[r²SCAN+rVV10] a-Nb14.5Hf9.1Ta4.2Ti2.4O69.8 (remark: a learned potential made the glass; this method failed its lab check; its conductivities tend to be low): Allen-Feldman thermal conductivity at 300 K = 0.714 W/(m K), thermal diffusivity (300 K) = 0.323 mm²/s
[r²SCAN+rVV10] a-Si30.7Zr2.7O66.7 (remark: a learned potential made the glass; this method failed its lab check; its conductivities tend to be low): Allen-Feldman thermal conductivity at 300 K = 0.884 W/(m K), thermal diffusivity (300 K) = 0.527 mm²/s
[r²SCAN+rVV10] amorphous arsenic-tellurium-selenium (40 at.% As, 34 at.% Te and 26 at.% Se) (remark: a learned potential made the glass; this method failed its lab check; its conductivities tend to be low): Allen-Feldman thermal conductivity at 300 K = 0.132 W/(m K), thermal diffusivity (300 K) = 0.104 mm²/s
[r²SCAN+rVV10] a-SiCN:H (60 at.% Si, 10 at.% C, 11 at.% N and 19 at.% H, ρ = 2.290 g/cm³) (remark: a learned potential made the glass; the alloy has partly unmixed; this method failed its lab check; its conductivities tend to be low): Allen-Feldman thermal conductivity at 300 K = 0.673 W/(m K), thermal diffusivity (300 K) = 0.372 mm²/s
[r²SCAN+rVV10] a-Ti21.2Hf8.2Lu4.8O65.9 (remark: a learned potential made the glass; this method failed its lab check; its conductivities tend to be low): Allen-Feldman thermal conductivity at 300 K = 0.962 W/(m K), thermal diffusivity (300 K) = 0.363 mm²/s
[r²SCAN+rVV10] a-Al23.5Hf6Zr6Si1.9O62.8 (remark: a learned potential made the glass; this method failed its lab check; its conductivities tend to be low): Allen-Feldman thermal conductivity at 300 K = 1.05 W/(m K), thermal diffusivity (300 K) = 0.428 mm²/s
[r²SCAN+rVV10] amorphous Si80Mg20 oxynitride with 80% N (remark: a learned potential made the glass; this method failed its lab check; its conductivities tend to be low): Allen-Feldman thermal conductivity at 300 K = 1.32 W/(m K), thermal diffusivity (300 K) = 0.619 mm²/s
[r²SCAN+rVV10] amorphous Si25Te50Se25 (remark: a learned potential made the glass; this method failed its lab check; its conductivities tend to be low): Allen-Feldman thermal conductivity at 300 K = 0.118 W/(m K), thermal diffusivity (300 K) = 0.106 mm²/s
[r²SCAN+rVV10] a-Si32.2La4O50.4N13.4 (remark: a learned potential made the glass; this method failed its lab check; its conductivities tend to be low): Allen-Feldman thermal conductivity at 300 K = 0.869 W/(m K), thermal diffusivity (300 K) = 0.475 mm²/s
[r²SCAN+rVV10] a-Zn28.3Ge10.9Ga4.3O56.5 (remark: a learned potential made the glass; this method failed its lab check; its conductivities tend to be low): Allen-Feldman thermal conductivity at 300 K = 0.715 W/(m K), thermal diffusivity (300 K) = 0.280 mm²/s
[r²SCAN+rVV10] a-BN (ρ = 2.735 g/cm³) (remark: a learned potential made the glass; this method failed its lab check; its conductivities tend to be low): Allen-Feldman thermal conductivity at 300 K = 1.93 W/(m K), thermal diffusivity (300 K) = 0.864 mm²/s
[r²SCAN+rVV10] amorphous germanium-arsenic-selenium (34 at.% Ge, 21 at.% As and 45 at.% Se) (remark: a learned potential made the glass; this method failed its lab check; its conductivities tend to be low): Allen-Feldman thermal conductivity at 300 K = 0.169 W/(m K), thermal diffusivity (300 K) = 0.120 mm²/s